| Compound | Symmetry | System | Method | Remark | Result | lab value |
|---|---|---|---|---|---|---|
| LuTaS2Se2 | Pm | - | PBE+D3(BJ) | - | formation energy -1.26 eV atom⁻¹ | - |
| tetragonal Al3 As2 Sb1 | I-4m2 | +1% equibiaxial strain in (001) | DFT-r2SCAN | - | static relative permittivity 11.0 | - |
| ZrLi | Pm-3m | - | DFT-PBEsol | - | elastic tensor component C44 47.24 GPa; Poisson's ratio ν_H in the Hill approximation 0.330 | - |
| tetragonal Bi2 Li1 P1 Pd4 | P4/mmm | - | DFT-PBEsol | - | electronic density of states near the Fermi level (within about 0.2 eV) 0.617 states/eV per atom | - |
| monoclinic indium monoselenide | C2/m | +3.6% equibiaxial strain in (001) | PBE+D3(BJ) | - | lowest Γ-point phonon frequency excluding acoustic modes (imaginary reported as negative) 39.52 cm^-1 | - |
| tetragonal barium calcium tungsten sulfide (Ba2CaWS6) | I4/m | - | DFT (LDA) | - | calculated E_g^dir 0.435 eV | - |
| hexagonal La-Mn-Ni compound LaMn2Ni3 | P6/mmm | - | MACE-MPA-0 (machine-learned potential) | - | formation energy -0.17 eV atom⁻¹ | - |
| LaScO3 | P-3m1 | - | MACE-MPA-0 (machine-learned potential) | without LO-TO splitting | maximum zone-center phonon frequency (no LO-TO splitting) 608 cm^-1 | - |
| cubic palladium manganese antimonide (PdMnSb) | F-43m | with the lattice vectors of NiMnSb | DFT-r2SCAN | - | total magnetic moment per atom 1.35 μB per atom | unstrained PdMnSb (C1b, F-43m): saturation moment per atom = 1.32 μB |
| orthorhombic ordered Si2.5Ge0.5C2 | Imm2 | -3% uniaxial strain parallel to [010] | DFT-PBEsol | - | atomic volume 11.8 Å^3/atom | - |
| monoclinic ordered Sn0.5Si0.5O2 | P2_1 | - | rSCAN | - | formation energy -2.24 eV atom⁻¹ | - |
| Cd6S3Se2Te | P31m | -3% uniaxial strain along [1-100] | Stillinger-Weber (force field) | - | total energy per atom referenced to zero strain 6.791 meV per atom; uniaxial stress (+ tensile, − compressive) -2.670 GPa | - |
| tetragonal O8 Si2 Sn1 Zr1 | I-4m2 | - | DFT-PBE | doubtful: it includes the strain energy of another functional's geometry | formation energy -2.55 eV atom⁻¹ | - |
| tetragonal ordered W0.5Mo0.5S3 | P4mm | - | vdW-DF-cx | doubtful: it relaxed to a cell whose proportions differ from the given one's by over 8% | atomic volume 28.5 Å^3/atom | - |
| orthorhombic As1 Ga3 In1 P3 | Amm2 | - | DFT-PBE | - | atomic volume 22.9 Å^3/atom | - |
| monoclinic ordered Si0.5Ge0.5 | Cc | -2% equibiaxial strain in (010) | HSE06@PBE | - | calculated E_g^dir 0.747 eV | - |
| tetragonal ordered Ni3Ge0.5Si0.5 | P4/mmm | -1% equibiaxial strain in (001) | DFT-PBEsol | doubtful: the average over energy may be far from the value at the Fermi level itself, and can even change the other way | electronic density of states near the Fermi level (within about 0.2 eV) 0.454 states/eV per atom | - |
| cubic Bi1 K1 La1 O6 Ti1 | F-43m | - | DFT-PBE | - | electronic density of states near the Fermi level (within about 0.2 eV) 0.195 states/eV per atom | - |
| rhombohedral Ru-Mn compound Ru4Mn3 | R3 | pressurized to 10 GPa | DFT-PBE | - | electronic density of states near the Fermi level (within about 0.2 eV) 1.215 states/eV per atom; degree of spin polarisation around E_F 3.45 %; maximum atom-resolved spin moment 1.333 μ_B | - |
| cubic ordered In0.75Ga0.25P | P-43m | - | DFT-PBE | - | atomic volume 25.3 Å^3/atom | - |
| monoclinic O7 Sc1 Si2 Y1 | C2 | with the lattice vectors of ScInSi2O7 | DFT (LDA) | - | CBM effective mass 1.86 m_e | - |
| TaSiAs | P4/nmm | - | DFT-PBE | - | formation energy -0.51 eV atom⁻¹ | - |
| tetragonal Ti-Nb-Ru compound TiNbRu2 | P4/mmm | -1.5% uniaxial strain parallel to [110] | DFT-PBEsol | - | calculated band-gap energy 0.00 eV | - |
| In2PAs | P-4m2 | - | DFT-PBE | - | cell parameter a 4.292 Å; lattice parameter c 6.072 Å; calculated density 4.982 g/cc; mean NN distance 2.614 Å; shortest In nearest-neighbour distance 2.599 Å; d_max from In to its first coordination shell 2.659 Å | - |
| rhombohedral manganese iron telluride (Mn2FeTe3) | R-3c | +3% equibiaxial strain in (0001) | DFT-PBEsol | - | ε_⊥ (normal to the (0001) plane) -0.653 % | - |
| tetragonal lanthanum titanium iron oxide (La2TiFeO6) | P4/mmm | - | SevenNet-0 (machine-learned potential) | - | lowest Γ-point phonon frequency excluding acoustic modes (imaginary reported as negative) -134.2 cm^-1 | - |
| trigonal Ge4 Pb1 Si3 | P3m1 | - | DFT (LDA) | - | electronic density of states near the Fermi level (within about 0.4 eV) 0.162 states/eV per atom | - |
| Mg2BiVN4 | I-4m2 | - | SCAN | - | total magnetic moment per atom 0.18 μB per atom | - |
| monoclinic indium gallium aluminum arsenide (In2Ga2AlAs5) | Cm | +0.5% uniaxial strain parallel to [001] | MACE-MPA-0 (machine-learned potential) | - | total energy per atom referenced to zero strain 0.071 meV per atom; uniaxial stress (+ tensile, − compressive) 0.189 GPa | - |
| SbB7P8 | P-6m2 | - | PBE+D3(BJ) | - | calculated density 2.896 g/cc; mean NN distance 1.897 Å; cell parameter a 6.664 Å; lattice parameter c 6.639 Å; mean bond length between the Sb site and its 3 nearest neighbours 2.274 Å | - |
| rhombohedral Mg2 O6 Si1 Ti1 | R3 | - | DFT-PBE | - | cell parameter a 4.962 Å; lattice parameter c 13.72 Å; calculated density 3.755 g/cc; mean NN distance 1.871 Å | - |
| trigonal Au-Ag-In compound AuAg2In | P3m1 | - | DFT-PBE | - | basal-plane ρλ 12.05 10⁻¹⁶ Ω m²; ρλ figure of merit for c-axis transport 12.87 10⁻¹⁶ Ω m² | - |